{"compound": "amorphous SiO₂ with 4.1 OH per 100 Å² of surface", "system": "reaction O-[C3H9Si]* + TaCl5 → O-TaCl4* + [C3H9Si]Cl at a full inhibitor layer of (dimethylamino)trimethylsilane (bound by SiMe3(NMe2) + H* → SiC3H9* + C2H7N; 2.8 per nm²), less one molecule per cell,, 1.45 nm² cell", "method": "optB88-vdW//r²SCAN+rVV10", "remark": "not checked against measurements; one patch of a glass that a learned potential made; the slab has a lower form", "ΔE‡ relative to the separated reactants [eV]": 0.74, "activation energy from the adsorbed state [eV]": 1.66, "energy of the adsorbed products relative to the separated reactants [eV]": -0.31, "reaction energy from the separated reactants to the separated products [eV]": -0.28}